Calculated properties

Within DFT (r2SCAN), trigonal RbGaGeBr6 [P312, #149] (using the RbScGeBr6 cell parameters) is found to have an average distance from each atom to its closest neighbor of 2.696 Å and a mean distance d_avg of the 6 nearest atoms from the Ga site of 2.562 Å.
Within PET-OMat-S (machine-learned potential), orthorhombic InGaMgO4 [Imma, #74] is found to have a Voigt–Reuss–Hill shear modulus of 60.79 GPa, an aggregate Young's modulus Y (VRH) of 159.2 GPa, a Hill-averaged Poisson ratio of 0.310, an isotropic aggregate V_P of 6.410 km/s, a polycrystalline transverse sound velocity of 3.364 km/s and a Debye temperature Θ_D from the average sound velocity of 488.6 K.
InGa2Al3As4Sb2 [Cm] (-1.5% uniaxial strain along [100]) was studied in DFT (r2SCAN), where its length of lattice vector a equals 15.27 Å, its lattice parameter b equals 4.178 Å, its lattice parameter c equals 10.01 Å, its mass per unit volume equals 4.752 g/cm3, its average distance from each atom to its closest neighbor equals 2.503 Å and its d_min(Sb–first shell) equals 2.582 Å.
Sr2MnO4 [I4/mmm] (+2.4% biaxial strain in the (100) plane, other dimensions held) was studied in DFT (PBEsol) (remark: not the ground state), where its net magnetic moment μ equals 0.43 μB/atom.
rhombohedral Al5N2P2Sb [R3m, #160] was studied in PET-OMat-S (machine-learned potential), where its mean atomic volume equals 17.5 Å³/atom.
Ca2Si [Fm-3m] was studied in vdW-DF3-opt1, where its mean atomic volume equals 29.6 Å³/atom.
Within r2SCAN+SOC, Ta3Ru [Immm] is found to have a mean atomic volume of 16.8 Å³/atom.
tetragonal Rb3AuCl2 [I4/mmm, #139] was studied in DFT (r2SCAN), where its effective mass of electrons equals 0.49 m_0.
hexagonal Lu2Sn [P6_3/mmc, #194] was studied in DFT (r2SCAN), where its mean atomic volume equals 25.4 Å³/atom.
triclinic K2Sn2Se5O [P1, #1] was studied in optB88-vdW, where its calculated minimum vertical band gap equals 1.413 eV.
Within DFT (r2SCAN), RbBa2O6At [R-3] is found to have a calculated band gap of 1.92 eV.
rhombohedral ZrTi2Se6 [R-3, #148] (under biaxial strain of +4.5% in the (0001) plane) was studied in r2SCAN+D3(BJ) (remark: without LO-TO splitting), where its highest optical phonon frequency at Γ equals 252 1/cm.
Within DD-RSH-CAM, orthorhombic Ga2Al3Sb3As2 [Imm2, #44] is found to have a calculated minimum vertical band gap of 1.351 eV.
InGa3P2Sb2 [P3m1] was studied in WC, where its electronic DOS in a window of about ±0.2 eV centered on the Fermi energy equals 0.045 states/eV per atom.
CsH2I [Pmmn] (+0.8% biaxial strain in the (001) plane) was studied in DFT (r2SCAN), where its mean atomic volume equals 32.0 Å³/atom.
Ga3AlAsP3 [Pmm2] was studied in rSCAN (remark: doubtful: it includes the strain energy of another functional's geometry), where its E_form equals -0.55 eV/atom.